Calculations on PbReO3 [#186] with vdW-DF-C09 yield a formation energy per atom of -1.29 eV atom⁻¹.

With PBE+D3, we obtain for high quartz (SiO2) a formation energy per atom of -2.76 eV atom⁻¹. Experimentally, SiO2 (cristobalite) has a formation enthalpy of -909.5 kJ/mol (298 K, marked uncertain).

Calculations on ordered ZnS0.6Se0.4 [#119] with PET-OMAD-S (machine-learned potential) yield a formation energy per atom of -0.76 eV atom⁻¹.

With DFT-PBE, we obtain for CsTlTiH6 [#156] a formation energy per atom of 0.08 eV atom⁻¹.

With AM05, we obtain for FePd3Cu3Al [#115] (remark: doubtful: it includes the strain energy of another functional's geometry) a formation energy per atom of -0.22 eV atom⁻¹.

Calculations on Sr2FeNiO5 [#42] with PBE+U yield a formation energy per atom of -2.16 eV atom⁻¹.

Calculations on Mg3SeTe2 [#156] with MACE-MPA-0 (machine-learned potential) yield a formation energy per atom of -1.00 eV atom⁻¹.

Calculations on NbNi4 [#87] with DFT-PBE (remark: doubtful: it includes the strain energy of another functional's geometry) yield a formation energy per atom of -0.21 eV atom⁻¹.